Computed values

1. clean Pt(111) surface, one impact of a neutral 14.3 eV Xe atom, incident at 45° from the normal, on a line that passes 1.59 Å from Pt at the top and 1.69 Å from Pt at the top, slab at 0 K, at the moment of the greatest force on the projectile: r²SCAN (remark: not checked against measurements; one trajectory, not a mean) potential energy V (zero for the slab at rest with the projectile far away) 4.50 eV
2. SiH₂Cl₂* ⟶ SiHCl₂* + H* at the Si-terminated (011) facet of PtSi (lattice constants b < a < c): RPBE//rev-vdW-DF2 (remark: the reactant is unbound in this method, so this means little) barrier height from the adsorbed reactant to the transition state 0.34 eV
3. gas-phase dissociation SiMe2Br2⁻ → SiMeBr2⁻ + CH3: ωB97M-V//ωB97X-D3(BJ) (remark: not checked against measurements) fragmentation energy at 0 K 1.71 eV
4. Si₃H₈* on the Si-terminated RhSi(011) surface (MnP structure type, axes b < a < c): r2SCAN+rVV10//rev-vdW-DF2 (remark: the same calculation in rev-vdW-DF2 missed its lab check; some starts fell apart, so it may be short-lived) adsorption energy, with more negative values meaning stronger binding -1.34 eV, E_f (vs. SiH₄(g), H₂(g)) -1.16 eV
5. gaseous ZrH2Cl, name: chlorodihydridozirconium: B2GP-PLYP-D3(BJ)//ωB97X-D3(BJ) (remark: not checked against measurements; a structure keeps a stray imaginary mode) vertical ionization energy 7.92 eV, adiabatic ionization potential 7.49 eV, vertical first electron affinity 0.78 eV
6. am-InGaZnO₄, O atom (bonded to 2 In and 1 Ga; 3.97 Å from the defect) at interstitial H (charge -1; as H on metal; nearest metals Zn at 1.7 Å, In at 1.9 Å, Zn at 2.7 Å, In at 2.9 Å and Ga at 3.3 Å): r²SCAN (remark: such values missed their lab check; a learned potential made the glass; usually not the lowest form at this charge; includes a lasting rearrangement of the glass) ¹⁷O quadrupolar coupling constant C_Q 5.23 MHz, asymmetry η_Q of the quadrupole coupling tensor 0.31
7. aqueous [SbF6]⁻, octahedral, singlet: ωB97M-V/SMD//B3LYP-D4 with no outer waters intrinsic atomic orbital (IAO) charge of the Sb atom 2.69 e, average intrinsic atomic orbital (IAO) charge per F ligand -0.62 e
8. gas-phase reaction Rh(iPr-amd)(CO)2 + NH3 → Rh(NH2)(CO)2 + HiPr-amd, iPr-amd: N,N'-diisopropylacetamidinato: ωB97M-V//PBE0-D3(BJ) (remark: not checked against measurements; the saddle lies below the separated products; the barrier from the reactants' complex may be much higher) single-step enthalpy barrier at 298 K from separated reactants 11.4 kJ/mol, one-step free-energy barrier at T = 298 K and p = 1 bar, measured from the isolated reactants 62 kJ/mol, one-step free-energy barrier at T = 500 K and p = 1 bar, measured from the isolated reactants 95 kJ/mol, one-step free-energy barrier at T = 700 K and p = 1 bar, measured from the isolated reactants 128 kJ/mol
9. amorphous indium gallium zinc oxide with an atomic ratio of In:Ga:Zn = 3:1:1, O atom (neighbours Zn at 2.01 Å (which has 4 O), In at 2.15 Å (5 O), Zn at 2.22 Å (4 O), In at 2.22 Å (4 O); 3.47 Å from the defect) at an O vacancy (charge +1; the missing O was bonded to 4 In; nearest metals In at 2.1 Å, In at 2.2 Å, In at 2.5 Å, In at 2.6 Å and In at 3.6 Å): r²SCAN (remark: not checked against measurements; a learned potential made the glass; the structure isn't a minimum in HSE06; this form is never the stable one in HSE06) contact hyperfine parameter for O-17 -78.0 MHz, ¹⁷O hyperfine coupling A_xx (smallest-magnitude principal value) -60.0 MHz, ¹⁷O hyperfine coupling A_yy (intermediate-magnitude principal value) -60.0 MHz, ¹⁷O hyperfine coupling A_zz (largest-magnitude principal value) -113 MHz
10. zinc-blende GeSi, germanium-site tungsten, ordered model, neutral, 2 unpaired electrons, 1e20 defects/cm³: HSE06 (partly with r2SCAN force constants) + T-matrix and Boltzmann transport (remark: the same calculation in r2SCAN missed its lab check; leaves out scattering by the defect's spin or reorientation; from a small supercell, whose images affect the defect strongly; the real, disordered material conducts heat much less well) κ_ph at 300 K for a 20 nm phonon-boundary scattering length 7.53 W/mK, κ_ph at 300 K for a 100 nm phonon-boundary scattering length 14.5 W/mK, κ_ph at 300 K for a 1000 nm phonon-boundary scattering length 24.0 W/mK
11. baddeleyite-type hafnium dioxide, hafnium-site beryllium, net spin 0 μB at charge 0 and 1 μB at charge -1, in a metastable form at charge 0: HISS (remark: it has rearranged away from the named sites; the same atoms are lower as another defect; a lower electronic state was found; one charge is never the lowest (negative U); the host also self-traps holes; such barriers missed their lab check, and real ones can be far lower) classical activation energy for hole capture at charge -1, from the CC diagram 0.41 eV
12. first intermediate in the aqueous cleavage of the Si-N bond of Si(NH2)2F-NHSiH3 (a cluster model of silicon nitride) by water, 6 further explicit waters, in pure water, associative path; at this point: adduct: B3LYP-D4/C-PCM silicon–nitrogen separation along the bond to the leaving group 1.735 Å, d(Si–O) of the new bond 1.958 Å, angle of the new bond relative to the bond to the leaving group 88 degrees